DFT results

ScSb₅Se₆Te₃ (Cm), freestanding sheet, 1-layer; HSE06+D3; cleavage energy 0.26 J/m2